First-principles data

rev-vdW-DF2 predicts that an ordered monolayer of the thiol C10H5F17S (R-SH → RS* + ½ H2, R = 1H,1H,2H,2H-perfluorodecyl) on pristine (0001) facet of Ti (2.25 molecules per square nanometre, with 1 in the computational cell) (remark: not checked against measurements; r2SCAN+rVV10's magnetism here may be an artefact) has a bare-surface work function Φ0 of 4.57 eV.